Calculated properties

Tb₃Mn₆GeSi₂ [P6₃/mmc] / PBE / lattice parameter along the a axis: 5.335 Å / c-axis lattice parameter: 15.87 Å
Ti₆BSn₂ [P-62m] / LAK / density of states within about 0.2 eV of the Fermi energy: 0.600 states/eV per atom
NaNbO₃ (sodium niobium oxide) [R3m], +6.75% shear strain between [1-100] and [11-20] / PBEsol (remark: doubtful: the cells may differ in a second way, such as a distortion that only some of them made, so their differences needn't come from the stated change) / mean distance to the closest neighbouring atom: 2.001 Å / d_min(Nb–first shell): 1.855 Å / d_max from Nb to its first coordination shell: 2.181 Å
SiGe₃ [P3m1] / GFN1-xTB (tight binding) / volume per atom: 23.7 Å3/atom
Cs2RuCl6 [Fm-3m] / PBE / magnetization M: 0.22 μB/atom
PbSiGe₂ [P3m1], +0.8% biaxial strain in the (0001) plane / PBE / out-of-plane strain normal to (0001): -0.436 %
InBPAs [R3m] / LDA / lowest zone-center optical phonon frequency (negative if imaginary): 69.74 cm⁻¹
CaMn₂Pb₂ [I4/mmm], spins alternating (110) planes / LDA (remark: doubtful: it includes the strain energy of another functional's geometry) / ΔE vs. FM start: -36.98 meV per Mn atom
NbMo₂CN₂ [P3m1], +3% shear strain between [0001] and [11-20] / PBE / density of states within about 0.2 eV of the Fermi energy: 0.327 states/eV per atom / energy relative to the unstrained structure: 5.110 meV/atom / stress in shear: 5.239 GPa
Li₄CuAsF₃ [P6/mmm] / PBEsol+D3 / calculated energy gap: 0.00 eV
KSrHfBiO₆ [P4/nmm] / SevenNet-0 (machine-learned potential) / highest phonon frequency at q = 0 for the cell used in the calculation: 766.3 cm⁻¹ / configurational energy (F-43m ordering taken as zero): 24.55 meV/atom
Zn₂VO₄ [Imma] / r2SCAN / magnetization M: 0.00 μB/atom